Computed values

formula	symmetry	system	functional	remark	principal ²⁹Si hyperfine value (smallest in size) [MHz]	principal ²⁹Si hyperfine value (middle in size) [MHz]	principal ²⁹Si hyperfine value (largest in size) [MHz]
4H-silicon carbide	P6_3mc	W(Si) center, 4H polytype, charge 0, spin 1, on the quasi-cubic site of Si, about C3v symmetry, nucleus: Si with 4 C at 1.87 to 1.89 Å, 3.13 Å from the atom with the most spin, mean of 6 alike	DFT-HSE06	the isotropic part lacks core polarization	-26.3	-26.5	-31.3